Calculated properties

Crystal & Space group & System & Functional & Remark & Result \\
\hline
hydroxylated monoclinic HfO2(-111), with 2.3 terminal OH and 2.3 bridging OH per nm² & - & band of the O-H stretch of hydrogen-bonded OH bonded to two Hf (the lower in wavenumber of 2 such; one mode per cell) at the reacting site before the step O-H* + O-MoO2Cl* → (O)2MoO2* + HCl (earlier: MoO2Cl2 binds at O-H and loses Cl as HCl), 1.3 nm² cell & DFT-PBEsol & not checked against measurements; other bonds also changed, which the equation doesn't show & IR band intensity per simulation cell (electric field along the surface normal) 27 km/mol \\
Cd-doped AlAs (F-43m, 6.25% of Al sites substituted, 1.4×10²¹ cm⁻³) & - & non-SOC calculation, ordered array of neutral impurities, host at its undoped r2SCAN lattice constants & HSE06 on r²SCAN geometries & this method missed its lab check; the mass is rough, as the band is strongly mixed & optical m* for p-type carriers 0.567 m_0; unscreened plasma frequency 1.82 eV \\
tetragonal PbTiO3 & P4mm & Bi on Pb's site, with the pure elements as reservoirs & DFT-HSE06 & not checked against measurements & E$_{form}$ (E$_F$ at midgap) 0.09 eV \\
the aqueous cleavage of the Si-C bond of Si(OH)3-CH2SiH3 (a cluster model of SiC or SiCO) by HF & - & 6 further explicit waters, etchant at 1 mol/L, an alternative to the lowest path found, associative path & r²SCAN-D4/SMD//B3LYP-D4 & this method missed its lab check & activation free energy at 25 °C (largest rise from the reactants or any earlier minimum) 158.2 kJ mol⁻¹ \\
InP (110) surface, bare before adsorption, with 2.7 × 10¹⁴ F atoms/cm² adsorbed & - & lateral cell area of 1.47 nm² & HSE06//r²SCAN+rVV10 & a rebuilt layer, which a real surface needn't reach; r2SCAN+rVV10 missed its lab check on level shifts & vacuum-level shift ΔE$_{vac}$ from the unmodified surface, with the slab-interior potential as reference 1.11 eV \\
amorphous In-Zn-O with In:Zn = 1:2 & - & O atom (neighbours Zn at 1.88 Å (which has 4 O), In at 2.10 Å (5 O), In at 2.13 Å (5 O)), defect-free quenched configuration #4 & LAK ΔSCF on r²SCAN geometries & not checked against measurements; a learned potential made the glass & O 1s core-level binding energy shift relative to the O average in the defect-free film 0.09 eV \\
clean MgO(100) & - & ordered monolayer of the thiol C6H6S (R-SH → RS* + H*, R = phenyl, H* on a surface anion), 4.55 molecules per square nanometre, with 2 in the computational cell & rev-vdW-DF2 & this kind of calculation missed its lab check; such tilts were far too large; protons moved, so the layer isn't quite the equation's product & mean tilt angle θ of the tails relative to the surface normal 40 ° \\
aqueous HF attack on the Sn-O bond joining Sn(OH)$_3$ and OIn(OH)$_2$(H$_2$O) in a cluster model of an In/Ga/Zn/Sn oxide like IGZO or ITO & - & 3 additional explicit water molecules, 1 M etchant, pathway in which the metal first binds the incoming group & ωB97M-V/C-PCM//B3LYP-D4 & this method missed its lab check; the metal has fewer neighbors than in many solids, so may react far more easily than its film; the metal may hold too few waters; ωB97M-V's barriers on metals are below measured ones; forms with a further bridge, which can be much lower, were left out & activation free energy at 25 °C (largest rise from the reactants or any earlier minimum) 44.7 kJ mol⁻¹; common logarithm of the transition-state theory (TST) rate per bond per second in 1 molar etchant at 25 °C 5.0 \\
bixbyite indium sesquioxide & Ia-3, No. 206 & N-on-O substitution neighboring a Si-on-In substitution, charge +4, C1 symmetry, local vibrational mode: the 2nd highest of 6 found about its light atoms, mainly a stretch of O-Si & DFT-r2SCAN & its lab check passed, but had no case like this; the defect has a further local mode, which wasn't calculated & harmonic vibrational wavenumber 979 cm⁻¹; harmonic frequency with the defect's ²⁸Si replaced by ³⁰Si 965 cm⁻¹; harmonic wavenumber after ¹⁶O → ¹⁸O isotopic substitution of one oxygen atom 1.61 Å from the defect's silicon 955 cm⁻¹ \\
gas-phase protolysis Pt(CH3)(cod)I + HI → Pt(cod)I2 + CH4 & - & cod: 1,5-cyclooctadiene & ωB97M-V//ωB97X-D3(BJ) & this method missed its lab check on transition metals' reaction enthalpies & molar reaction enthalpy Δ$_r$H at T = 298 K -120.7 kJ mol⁻¹; reaction Gibbs energy Δ$_r$G at 100 °C and 1 bar -114.1 kJ mol⁻¹; reaction Gibbs energy Δ$_r$G at 200 °C and 1 bar -111.8 kJ mol⁻¹; reaction Gibbs energy Δ$_r$G at 300 °C and 1 bar -109.2 kJ mol⁻¹; reaction Gibbs energy Δ$_r$G at 400 °C and 1 bar -106.4 kJ mol⁻¹ \\
gas-phase reaction Al(CH3)3 + Si(OH)3(Si(OH)3) → Al(Si(OH)3)(CH3)2 + Si(OH)3(CH3) & - & second reactant: a molecular model of an oxygen vacancy, which is an Si-Si bond; surface modeled: silica & r²SCAN-D4//ωB97X-D3(BJ) & not checked against measurements; another of the model's groups binds in the highest saddle, which may lie too low & ΔH$_{TS}$ (298 K, singlet, step 2 of 2, vs. separated reactants) -38.3 kJ mol⁻¹ \\
diamond cubic elemental silicon & - & substitutional Al neighboring substitutional S, charge-state-specific ground-state geometry & DFT-HSE06 & - & change in defect formation energy at -1.5% volumetric strain under hydrostatic deformation, charge state 0 30 meV; change in defect formation energy at +1.5% volumetric strain under hydrostatic deformation, charge state 0 -48 meV; strain-induced change in formation energy of the defect in charge state 0, most favourable orientation, (001) biaxial strain of -2% -11 meV; strain-induced change in formation energy of the defect in charge state 0, most favourable orientation, (001) biaxial strain of +2% -138 meV; ΔE$_{form}$ (-1% strain, uniaxial stress ∥ [110], q = 0, most stable orientation) -15 meV; ΔE$_{form}$ (+1% strain, uniaxial stress ∥ [110], q = 0, most stable orientation) -67 meV \\
amorphous In-Zn-O with In:Zn = 1:3 & - & In atom (bonded to 6 O; 3.94 Å from the defect) at an O vacancy (charge +2; the missing O was bonded to 1 In and 4 Zn; nearest metals Zn at 2.0 Å, Zn at 2.1 Å, Zn at 2.3 Å, In at 2.4 Å and Zn at 3.0 Å) & LAK on r²SCAN geometries & such values missed their lab check, which had only other elements; a learned potential made the glass; includes a lasting rearrangement of the glass & indium-115 quadrupolar coupling C_Q 98 MHz \\
hafnium metal & P6$_3$/mmc, No. 194 & decohesion between adjacent (10-11) planes & DFT-r2SCAN & this method missed its lab check; r2SCAN probably overstates the clean faces' magnetism; leaves out plastic flow and lattice trapping & lowest mode-I Griffith critical stress intensity K$_G$ among all crack-front directions 0.82 MPa m^0.5; Griffith K_Ic for the toughest crack-front direction 0.83 MPa m^0.5 \\
GaAs (F-43m) with F on 3.12% of the As sites (6.9×10²⁰ cm⁻³) & - & periodic dopants (q = 0, site sym. mm2), undoped r2SCAN cell, w/o SOC & HSE06 on r²SCAN geometries & not checked against measurements & calculated undoped host band gap 1.304 eV \\
α-quartz germanium oxide & - & F-on-O substitution neighboring a H interstitial defect, charge 0, C1 symmetry, atom: the defect's H, with 1 Ge as neighbours & DFT-r2SCAN & - & on-site IFC along the stiffest principal axis (rest of the lattice fixed) 20.1 eV/Å²; self-force constant along the middle principal axis with the rest of the lattice frozen 3.26 eV/Å²; on-site IFC (softest axis, other atoms fixed) 1.55 eV/Å²; E$_{ZP}$(H) − E$_{ZP}$(D) in the harmonic approximation 70 meV \\
O interstitial close to the Ge(001)/HfO$_2$ interface & - & 1.1 Å into the Ge from interface 1, the upper (001) face of Ge against HfO2, bonded to 2 Ge at charge +2, bonded to 1 Ge + 1 Hf at charge -2, Fermi level at the VBM of Ge, against O2 molecules & HISS & one site in one model; includes a wider rearrangement of the stack; not converged with the cell's size; not checked against measurements & E$_{form}$(q = +2) -3.90 eV; E$_{form}$(q = +1) -3.01 eV; E$_{form}$(q = 0) -2.68 eV \\
CHOH(a) → HCO(a) + H(a) on the Si-terminated (110) face of Mo$_5$Si$_3$ & - & - & r²SCAN+rVV10//rev-vdW-DF2 & the same calculation in rev-vdW-DF2 missed its lab check & forward barrier E$_a$,fwd, referenced to the adsorbed reactant 0.83 eV \\
cristobalite-like germanium(IV) selenide & I-42d, No. 122 & Au interstitial defect & r²SCAN+rVV10 with HSE06 band edges & a lower state may be missing; a further charge may be stable & highest thermodynamically stable charge state 1 e; minimum stable charge state 0.00 e \\
the aqueous cleavage of the Si-N bond of Si(OH)3-NH2 (a cluster model of silicon nitride) by HF & - & no further explicit waters, etchant at 1 mol/L, associative path & DLPNO-CCSD(T)/CBS//B3LYP-D4 plus ωB97M-V/SMD solvation & this method missed its lab check; ωB97M-V's Si-N barriers are far below those from measured etch rates & activation free energy at 25 °C (largest rise from the reactants or any earlier minimum) 25.6 kJ mol⁻¹; common logarithm of the transition-state theory (TST) rate per bond per second in 1 molar etchant at 25 °C 8.3 \\
ZrSe$_2$/CuBiP$_2$Se$_6$ heterostructure (monolayer on polar monolayer) & - & √3×√3/1×1 supercell, twist angle 30°, polar layer strained to match, its polarization pointing toward ZrSe$_2$, which is on its Cu side & HSE06 on r²SCAN+rVV10 geometries & not checked against measurements & valence band maximum relative to the vacuum above (at 0.50 of the way from Γ to M in the supercell's folded zone) -6.100 eV; layer-projected weight of the valence band maximum (VBM) on layer 1 from the bottom 97 %; layer-projected weight of the valence band maximum (VBM) on layer 2 from the bottom 3 %; conduction band minimum at M of the folded supercell zone, referenced to the vacuum above -5.010 eV; layer-projected weight of the conduction band minimum (CBM) on layer 1 from the bottom 1 %; layer-projected weight of the conduction band minimum (CBM) on layer 2 from the bottom 99 % \\
PbZrO3 & Pbam & interstitial N & G0W0 from r²SCAN + r²SCAN relaxation energies & a lower state may be missing; the host's gap is unsure; not converged with the cell's size; not checked against measurements & acceptor level (0/-1) above E$_v$ 1.75 eV \\
CaF2(111) & - & ligand transfer F* + TiCl4 → Cl* + TiFCl3, which hands Cl to a top Ca atom (originally bonded to 7 F), 1.52 nm² cell & r²SCAN+rVV10 & - & length of the Cl–Ca bond formed in the reaction, in the product geometry 2.81 angstrom \\
second transition state in the aqueous cleavage of the Si-C bond of Si(OH)F2-CH2SiH3 (a cluster model of SiC or SiCO) by water (helped by NH3) & - & 3 further explicit waters, etchant at 1 mol/L, associative path; at this point: Si-C breaks and H transfer & ωB97M-V/SMD//B3LYP-D4 & - & Si-C Wiberg bond order (bond to the leaving group) 0.15; IAO charge on the central Si atom 2.01 e; IAO atomic charge on the departing C atom -1.21 e \\
titanium monosilicide & Pnma, No. 62 & vacancy-assisted Re migration, substituting for Ti, with an Ti vacancy partner, cell setting b < c < a, rich conditions bounded by the elemental phases or by spontaneous vacancy formation, other compounds neglected & RPBE on r²SCAN geometries & the same calculation in r2SCAN missed its lab check; diffusion in real samples may be far faster & activation energy of diffusion with equilibrium vacancies, Ti-rich 5.94 eV; activation energy of diffusion with equilibrium vacancies, Si-rich 4.46 eV \\
aqueous cleavage of the Si-N bond of SiCl(OH)2-NHSiH3 (a cluster model of nitride with leftover Cl) by water (helped by NH3) & - & explicit solvation by 3 further H2O, 1 mol dm⁻³ etchant, by an associative mechanism & ωB97M-V/C-PCM//B3LYP-D4 & this method missed its lab check & G(product complex) − G(separated reactants) at 25 °C -17.2 kJ mol⁻¹ \\
hexacoordinate site on the (100) face of ScF$_3$ & - & ligand transfer F* + SiCl2(CH3)2 → Cl* + SiFCl(CH3)2, which hands Cl to a top Sc atom (originally bonded to 6 F), lateral cell area of 1.62 nm² & RPBE//r²SCAN+rVV10 & not checked against measurements & adsorption energy of the reactant in the initial state, negative when bound 0.06 eV \\
tantalum(III) nitride & P-62m, No. 189 & Si$_{i}$ migration & DFT-r2SCAN & - & net Bader charge of the Si atom in the transition state 1.31 e; transition-state silicon magnetic moment 0 Bohr magnetons; relaxation volume ΔV$_{rel}$ at the transition state 16.5 Å³; nearest silicon-nitrogen distance at the transition state 1.72 angstrom; nearest silicon-tantalum distance at the transition state 2.19 angstrom \\
bixbyite yttrium(III) oxide & - & Ni-on-Y substitution, charge -2, spin 1/2, on the Y site with 6 O at a mean 2.28 Å, about C1 symmetry, nucleus: O with 1 Ni at 2.06 Å and 3 Y at 2.22 to 2.29 Å, 2.06 Å from the atom with the most spin & DFT-HSE06 & - & isotropic ¹⁷O hyperfine constant A$_{iso}$ -23.2 MHz; anisotropic part b of the ¹⁷O hyperfine interaction (A∥ = a$_{iso}$ + 2b) -4.26 MHz; ¹⁷O NQCC -2.45 MHz; nuclear quadrupole coupling asymmetry η 0.10; spin density integrated over the atom's Voronoi cell 0.018 electrons; atomic s spin population ρ$_s$ (PAW sphere) 0.003 electrons \\
La in place of Hf paired with a vacancy of O at the 180° domain wall on (110) in polar orthorhombic (Pca21) Hf0.5Zr0.5O2 & - & with the tetragonal pattern reversed and the polar layers in register, cations ordered in planes that alternate along c, charge +1, defect at (0, 0, 0) and (0.25, -0.25, -0.25) of the non-polar parent's cell, 3-fold O site, one defect per 74 Å² of wall, wall moving with oxygen crossing the cation plane & LDA on r²SCAN+rVV10 geometries & not checked against measurements; the defect changes its form as the wall passes; a layer can be half reversed, so the wall's places are only nominal; the wall slides freely from some places; depends on the cell's width; uncorrected for its images' field, which can attract the wall & maximum cumulative energy rise as the domain wall passes the defect, easier direction 1.020 eV; overall DW propagation barrier across the defect site (harder direction) 1.433 eV \\
amorphous BN with sp² bonding & - & reaction B-N + HBr → B-Br + H-N of one molecule with one B-N bond, at the saddle point of the reaction at a single typical 1.48 Å bond, target B 3-fold coordinated by N, leaving N 3-fold by B at 105° and 108° to the bond & r²SCAN+rVV10 & the glass is a bond-switching model; the highest of 3 saddles & B(attacked)–N(leaving) distance 2.73 angstrom; d(B–Br) between the attacked atom and the Br from the molecule 2.29 angstrom; Br(molecule)–H(transferred) distance 3.74 angstrom; distance d(N–H) between the leaving and transferred atoms 1.03 angstrom \\
amorphous indium gallium zinc oxide with an atomic ratio of In:Ga:Zn = 4:1:1 & - & O atom (bonded to 4 In; 3.28 Å from the defect) at an O vacancy holding one H (charge -1; as H on metal; the missing O was bonded to 3 In and 1 Zn; nearest metals In at 1.9 Å, Zn at 2.2 Å, In at 2.3 Å, In at 2.5 Å and Ga at 3.2 Å) & HSE06 on r²SCAN geometries & such values missed their lab check; a learned potential made the glass; it may ionize in a larger cell; metals trap two of the electrons, and in HSE06 such forms are almost never as stable as charge +1 & C_Q(¹⁷O) 2.76 MHz \\